Simulation summary

HSE12s predicts that a neutral Ti-on-Ag antisite defect in Ti2AgAl3 (P3m1, #156) (24-atom host supercell) has a density of states within about 0.4 eV of the Fermi energy of 0.528 states/eV per atom.